Calculated properties

An I atom (bonded to Si; accepting 2 H bonds from O) of intact adsorbed SiH2I2 on amorphous InGaZnO4 surface with OH at an areal density of 6.9 nm⁻² (surface coverage 0.86 nm⁻²) was studied in r²SCAN+rVV10 (remark: one small patch, and a learned potential made the glass; the surface is metastable, as it has a lower form; at best metastable, as a reacted form is lower), where its internuclear distance of the iodine-silicon bond equals 2.69 Å, its closest H···acceptor contact distance in hydrogen bonds received from O–H groups equals 2.81 Å and its z − z(top heavy atom of the adsorbate-free surface) equals 1.4 Å.
Within BEEF-vdW on rev-vdW-DF2 geometries, an ordered monolayer of the thiol C4H10S (R-SH → RS* + H*, R = butyl, H* on a surface anion) on bare (001) surface of the monoclinic polymorph of HfO2 (remark: not checked against measurements; a small difference, which magnifies errors) is found to have an incremental reaction energy per added molecule (2.53 → 3.79 nm⁻², negative if exothermic) of -0.8 eV.
The reaction Si-H* + SiHCl3 → Si-Cl* + SiH2Cl2 on Si(110) slab with one H adsorbed on each Si atom of the top layer (10 Pa gas pressure, 1.25 nm² cell) was studied in transition-state theory on HSE06-D3(BJ)//r²SCAN+rVV10 (remark: r2SCAN+rVV10 missed its lab check on sticking probabilities), where its log10 of the site-normalized net reaction rate in s⁻¹ at 150 °C, with competing channels neglected equals -18.3, its log10 of the site-normalized net reaction rate in s⁻¹ at 250 °C, with competing channels neglected equals -14.8, its log10 of the site-normalized net reaction rate in s⁻¹ at 350 °C, with competing channels neglected equals -12.4 and its log10 of the site-normalized net reaction rate in s⁻¹ at 450 °C, with competing channels neglected equals -10.6.
Within ωB97M-V//ωB97X-D3(BJ), the gas-phase dissociative ionization e⁻ + TaF5(SMe2) → TaF4(SMe2)⁺ + F + 2 e⁻ (remark: not checked against measurements) is found to have a thermochemical threshold Eth(0 K) of 12.60 eV.
Within r²SCAN+rVV10 + harmonic transition-state theory on rescaled r²SCAN geometries and vibrations, H_i migration in Ta2C (ditantalum carbide) (P-3m1, trigonal) (tunneling neglected, fastest direction, which lies in the (001) plane, at 1 bar H2, assuming a dilute solution and no compound formation) (remark: not checked against measurements; beyond the dilute limit, so only a formal value) is found to have a log10 P (permeability in atoms/m/s, T = 100 °C) of 15.2.
Within PBE0-D3(BJ)/SMD//B3LYP-D4 with no outer waters, the aqueous conversion of [Sr(C3H2O4)(H2O)6] (square antiprismatic, singlet, ligand bound by 2 carboxyl O) to [Sr(C3H2O4)(H2O)7] (square antiprismatic, singlet, ligand bound by 1 carboxyl O) (balanced by liquid water; ligand, in any protonation state: malonate) (remark: not checked against measurements) is found to have a standard free energy change ΔG° at 25 °C of -2.2 kJ/mol.
Within RPBE ΔSCF on r²SCAN+rVV10 geometries, a W atom (in F5W; bonded to 5 F, and to 2 Mo of the surface) of the adsorbed product of the step WF6 → WF5* + F* on adsorbate-free Mo(110) (surface coverage 0.89 nm⁻²) (remark: not checked against measurements; the product may have lower forms; less sure for a transition metal in a compound) is found to have an EB(W 4f7/2) + Φ(adsorbate-free surface) − EB(W 4f7/2 of W bonded to 6 F in gas-phase WF6) of -7.93 eV.
the reaction Al(CH3CH(CH2)CH3)2(iPr-amd)* → Al(CH3CH(CH2)CH3)2* + iPr-amd* on Al/Co-terminated CoAl(110) (iPr-amd: N,N'-diisopropylacetamidinate) was studied in rev-vdW-DF2 (remark: this method puts whole depositions too far uphill), where its reaction energy for separately adsorbed reactants and products equals -0.74 eV.
a vacancy of Pd in free-standing monolayer PdS2 (pentagonal) was studied in r²SCAN+rVV10 + spin-orbit coupling (remark: such values missed their lab check), where its ε(+/0) − Ev equals -0.31 eV, its Ec − ε(+/0) equals 1.73 eV, its (+1/0) transition level referenced to vacuum equals -6.06 eV, its ε(0/-) − Ev equals 0.81 eV, its Ec − ε(0/-) equals 0.61 eV and its (0/-1) transition level referenced to vacuum equals -4.94 eV.
Within rev-vdW-DF2, P2 on Si-terminated RhSi(011) (MnP prototype, axes b < a < c) is found to have a shortest P–Si bond length between adsorbate and surface of 2.23 Å, a shortest P–Rh bond length between adsorbate and surface of 2.42 Å and a length of the P–P bond in the adsorbed state of 2.25 Å.
H migration by the interstitial mechanism in Ta (Im-3m) (at the highest saddle for diffusion in three dimensions, H next to 5 Ta) was studied in r2SCAN, where its minimum H-Ta distance equals 1.86 Å, its distance from H to the nearest ideal Ta lattice site equals 1.73 Å and its H jump distance equals 1.17 Å.
Within r²SCAN+rVV10, HNEt2 adsorbed on bare Cu(111) (non-dissociative adsorption, θ = 1.14 nm⁻²) is found to have a shortest bond from adsorbate N to surface Cu of 2.13 Å, a largest C-N bond length change, adsorbed minus free molecule of 0.030 Å and a largest C-H bond length change, adsorbed minus free molecule of -0.013 Å.
the reaction H2O* → OH* + H* on Ir(111) precovered with 5.8 O per nm² (1.03 nm² cell) was studied in harmonic transition-state theory on RPBE//rev-vdW-DF2, where its 200 °C forward rate constant, log10(k/s⁻¹) equals 2.3, its 300 °C forward rate constant, log10(k/s⁻¹) equals 4.1, its 400 °C forward rate constant, log10(k/s⁻¹) equals 5.3 and its log10 of the site-normalized backward rate constant in s⁻¹ at unit coverages, 300 °C equals 7.8.
Within r²SCAN+rVV10, a freestanding Hf0.5Zr0.5O2 membrane with (111) faces and 8 cation layers, derived from the polar oIII polymorph (Pca2_1) (polar c axis, layer-by-layer Hf/Zr ordering, OH⁻ and H⁺ adsorbed on the positive and negative faces respectively, each at 1 per 45 Å²) (remark: not checked against measurements) is found to have an avg. bond length (cation layer no. 1 from the +P surface) of 2.141 Å, an avg. bond length (cation layer no. 2 from the +P surface) of 2.139 Å, an avg. bond length (cation layer no. 3 from the +P surface) of 2.140 Å, an avg. bond length (cation layer no. 4 from the +P surface) of 2.139 Å, an avg. bond length (cation layer no. 5 from the +P surface) of 2.139 Å and an avg. bond length (cation layer no. 6 from the +P surface) of 2.139 Å.
gaseous BeBr (name: beryllium monobromide) was studied in ωB97X-D3(BJ), where its Hirshfeld partial charge on beryllium equals 0.19 e, its Hirshfeld partial charge on bromine equals -0.19 e, its spin population (Hirshfeld) of the beryllium atom equals 0.94 and its spin population (Hirshfeld) of the bromine atom equals 0.06.
Manganese at the aluminum position (MnAl) in corundum (aluminum(III) oxide) (charge state -1, 5 unpaired electrons, free-carrier scattering neglected, defect concentration 1 × 10²⁰ cm⁻³, directionally averaged) was studied in r²SCAN + T-matrix and Boltzmann transport (remark: this method missed its lab check on dopants that give free carriers; the defect's scattering is probably a little low; leaves out scattering by the defect's spin or reorientation), where its relative lowering of the 300 K lattice thermal conductivity equals 19 % and its defect-induced thermal resistivity at 300 K equals 5.8 m K/kW.
Ti-site co-substituted BaTiO3 perovskite (1 Sc + 1 Ta, 8-f.u. cell) (lowest-energy configuration found, relaxed at zero stress, space group Cm, pseudocubic axes a ≤ b ≤ c, single domain, clamped, 0 K) was studied in r²SCAN+rVV10 with PBEsol's Born charges and ε∞ (remark: this method missed its lab check; the cell is polar, so this may be a frozen ferroelectric's response), where its smallest principal static dielectric constant εs,min equals 27.5, its intermediate principal value of the static permittivity tensor equals 60.5 and its largest principal component of the total (electronic + ionic) static dielectric tensor equals 68.5.
Within HSE06, phosphorus at the tellurium position (PTe) in α-diarsenic tritelluride (C2/m, monoclinic) (4i lattice site bonded to 3 As, mean bond length 2.80 Å, formation energies referenced to the elements in their standard phases) (remark: not checked against measurements) is found to have a defect formation energy at mid-gap of 0.64 eV, a ground-state defect charge for EF − EV = Eg/2 of -1 e and a formation energy E_f of the defect with charge -1 for a Fermi level at the top of the valence band of 1.02 eV.
initially bare anatase TiO2(101), after replacing 1.7 O per nm² by S (1.16 nm² slab cell) was studied in r²SCAN+rVV10 (remark: from a provisional projection), where its mean ICOHP per S–Ti bond, added S with 2 Ti neighbours equals -4.29 eV and its ICOBI bond index of the S–Ti bonds, averaged over added S with Ti coordination number 2 equals 1.03.
C at the asymmetric 22° grain boundary (10 -9 -1 7)/(5 -11 6 7) in hcp Ru (lowest arrangement found, 1.69 solute atoms per nm²) was studied in RPBE (remark: not checked against measurements; the solute changed the boundary's structure), where its mean segregation energy per solute atom from the most favorable site in bulk Ru, negative if bound equals -1.49 eV.
the gas-phase dissociation ZnH(OEt)⁺ → ZnH + OEt⁺ (rearranged) was studied in ωB97M-V//ωB97X-D3(BJ) (remark: not checked against measurements), where its dissociation energy at 0 K equals 0.84 eV.
gaseous Ru(chd)(CO)3⁻ (doublet, rearranged, anion of: tricarbonyl(1,3-cyclohexadiene)ruthenium) was studied in ωB97X-D3(BJ), where its ZPVE equals 4.032 eV.
The reaction O-H* + GaCl3 → O-GaCl2* + HCl on a-SiO2 slab with 4.1 surface OH per nm² (in-plane cell area 1.45 nm²) was studied in optB88-vdW//r²SCAN+rVV10 (remark: r2SCAN+rVV10 missed its lab check on barriers; one patch of a glass that a learned potential made; the adsorbed and transition states count from slightly different forms of the surface; the reference surface relaxed to a lower form; the slab has a lower form), where its barrier height measured from the adsorbed state equals 0.80 eV.
the gas-phase dissociative ionization e⁻ + WO(NMe2)2 → WO(NMe2) + NMe2⁺ + 2 e⁻ was studied in PBE0-D3(BJ)//ωB97X-D3(BJ) (remark: not checked against measurements; a ground state's spin is unsure; the ion is taken intact, though it has a lower isomer), where its thermochemical threshold Eth(0 K) equals 12.68 eV.